First-principles data

At the DFT (PBE) level, paraelectric LiTaO3 shows a harmonic mean of the directional hole effective masses of 1.774 m₀.
At the DFT (PBEsol) level, triclinic ZrSnGe2O8 (space group P-1, triclinic) shows an E_f of -2.06 eV/atom.
According to DFT (PBEsol), tetragonal Zr5Te4(110) surface (space group I4/m, tetragonal) (15.2 Å thin film) has a vacuum work function of 3.63 eV.
According to MACE-MPA-0 (machine-learned potential), substitutional chromium on the tungsten site (Cr_W) in hexagonal NbWSe2Te2 (space group P-6m2, hexagonal) (sublattice concentration 1/4) (remark: doubtful: it includes the strain energy of another functional's geometry) has a ΔE_sub of 0.69 eV.
At the DFT (PBE) level, a slab model of the (110) surface of NiPt (film thickness ~8 Å, {100}-oriented with respect to the parent cubic axes) shows a net spin moment of 0.49 Bohr magnetons per atom.
At the LAK level, VSn2MoO8 (space group Imm2) shows a calculated band-gap energy of 0.00 eV.
At the DFT-LDA level, a neutral Co vacancy in CoNiSi4 (space group R-3m) (24-atom cell) shows an average outward relaxation of the first-neighbor shell around the defect of -0.042 angstrom and a largest displacement of a host atom of 0.116 angstrom.
At the DFT (r2SCAN) level, Cl substituting for Se (next to 1 Cd and 3 Zn) in CdZn3Se2Te2 (space group Pm) (1 in 8) shows a length of lattice vector a of 5.974 angstrom, a lattice constant b of 4.262 angstrom, a c-axis lattice parameter of 8.599 angstrom, a ⟨dNN⟩ (dopant site, 4-fold coordination) of 2.754 angstrom and a ΔV_atom/V_atom of 1.542 %.
According to DFT (PBEsol), tetragonal WGeSi (space group P4/nmm, tetragonal) has a length of lattice vector a of 3.254 angstrom, a c-axis lattice parameter of 8.033 angstrom, a crystallographic density Dx of 11.11 g/cm^3, an average nearest-neighbor distance of 2.601 angstrom and a min. internuclear distance of 2.583 angstrom.
At the r2SCAN+D3(BJ) level, a neutral hafnium-site vacancy (V_Hf) in trigonal ordered Hf0.5Zr0.5SeTe (space group P3m1, trigonal) (24-atom host supercell) (remark: doubtful: the cell, or its vacuum, may be too small for this result) shows an average outward relaxation of the first-neighbor shell around the defect of 0.129 angstrom and a largest displacement of a host atom of 0.463 angstrom.
In experiments on bulk TlI (Cmcm), the band gap is 2.8 eV. At the rev-vdW-DF2 level, a sheet of TlI (space group Cmcm) (3 layers) shows a calculated band-gap energy of 2.15 eV.
At the HSE06@PBE level, substitutional tungsten on the molybdenum site (W_Mo) in scheelite-type SrMoO4 (sublattice concentration 1/4) shows a calculated maximum bandgap in the neighbourhood of the Fermi energy of 5.591 eV and a calculated energy separation between the highest filled and lowest empty states of 5.591 eV.
According to PBE+D3(BJ), a freestanding sheet of orthorhombic LaYTe6 (space group Amm2, orthorhombic) (2 ML) has a cleavage energy of 0.40 J/m^2.
At the DFT (r2SCAN) level, tetragonal SrPd2As2(100) surface (space group I4/mmm, tetragonal) (6.5 Å thin film) shows a vacuum work function of 3.85 eV.
At the LAK level, orthorhombic SnCSi10 (space group C222, orthorhombic) (remark: doubtful: it includes the strain energy of another functional's geometry) shows an alloy formation enthalpy from the I-4m2 parent compounds CSi5 and SnSi5 of -8.723 meV atom⁻¹.
At the HSE03 level, a neutral tellurium self-interstitial (Te_i) in trigonal ordered WSe1.75Te0.25 (space group P3m1, trigonal) (36-atom host supercell) shows a calculated maximum bandgap in the neighbourhood of the Fermi energy of 0.713 eV and a calculated energy separation between the highest filled and lowest empty states of 0.713 eV.